{"compound": "orthorhombic Sc₇Ge₂Te₂(010) surface", "space_group": "Imm2, no. 44", "system": "d_slab = 20.6 Å", "method": "GGA-PBEsol", "D(E) averaged from about 0.2 eV below to about 0.2 eV above E_F [states/eV per atom]": 1.085}
{"compound": "orthorhombic Ba₅ZnIn₂(010) surface", "space_group": "Pbam, no. 55", "system": "d_slab = 7.1 Å", "method": "r²SCAN+SOC", "D(E) averaged from about 0.2 eV below to about 0.2 eV above E_F [states/eV per atom]": 0.824}
{"compound": "CrRu2", "space_group": "C2/m", "system": "(100) surface, 9.3 Å film", "method": "GGA-PBEsol", "D(E) averaged from about 0.2 eV below to about 0.2 eV above E_F [states/eV per atom]": 1.168}
{"compound": "LaRuSi2", "space_group": "P21/m", "system": "(010) surface, 6.1 Å film", "method": "HISS+SOC", "D(E) averaged from about 0.2 eV below to about 0.2 eV above E_F [states/eV per atom]": 0.259}